According to DFT (r2SCAN), the point defect Mo_Ta in Ta₅N₆ [P6₃/mcm] (most stable of the symmetry-inequivalent sites) has a Bader charge of Mo of 1.31 e, a magnetic moment of Mo of 0 μB, a relaxation volume of 0.9 Å³, a shortest Mo-N distance of 2.20 Å and a shortest Mo-Ta distance of 2.75 Å.
At the r²SCAN on r²SCAN+rVV10 geometries level, a surface Mo atom (bonded to 10 Mo, and to Ni and C of the adsorbate; 0.1 Å above the adsorbate-free surface's top heavy atom) beside reacted NiCp2 (split into C10H9Ni (on Mo) and H (on Mo)) on clean (110) surface of molybdenum (surface coverage 0.89 nm⁻²) (remark: other products may be lower) shows a Bader charge of Mo (ground state) of 0.20 e and a Bader charge of Mo (with the core hole, counting its charge) of -0.25 e.
At the DFT (r2SCAN) level, Mo diffusing by the vacancy mechanism in ScAl [Pm3̄m] (from substitutional Mo on the Sc sublattice plus an Sc vacancy, the most stable pair having Mo on an Al site) shows a Bader charge of Mo (at the transition state) of -1.43 e, a magnetic moment of Mo (at the transition state) of 1.14 μB, a relaxation volume (at the transition state) of -10.7 Å³ and a shortest Mo-Al distance (at the transition state) of 2.56 Å.
According to r²SCAN on r²SCAN+rVV10 geometries, a Mo atom (bonded to 2 O and 2 Cl, and to O and F of the surface) of intact adsorbed MoO2Cl2 on fluorinated wurtzite ZnO(101̄0) with 11.9 F per nm² (surface coverage 0.75 nm⁻²) (remark: the surface is metastable, as it has a lower form; partly dissociated, with a bond stretched by over 18%; at best metastable, as a reacted form is lower; a bond of the surface opens) has a Bader charge of Mo (ground state) of 2.66 e.
At the r²SCAN on r²SCAN+rVV10 geometries level, a Mo atom (in a molecule with no bond to the surface; bonded to 4 N) of intact adsorbed Mo(NtBu)2(NMe2)2 on hydroxyl-covered (0001) face of alpha-Al₂O₃ bearing 15.3 bridged OH groups per square nanometre (surface coverage 0.73 nm⁻²) shows a Bader charge of Mo (ground state) of 2.22 e, a Bader charge of Mo (with the core hole, counting its charge) of 1.87 e and an adsorbate's gain of Bader electrons with the core hole (which overstates the charge transfer) of 0.06.
At the DFT (r2SCAN) level, an extra Mo atom in amorphous TeO2 (charge +3, mean over cells) (remark: a learned potential made the glass; a saddle is unconfirmed) shows a Bader charge of Mo (at the transition state of migration) of 2.46 e, a net spin moment (at the transition state of migration) of 1 μB, a distance from Mo to its nearest atom (at the transition state of migration) of 1.73 Å and a strain energy of the glass (at the transition state of migration) of 13.94 eV.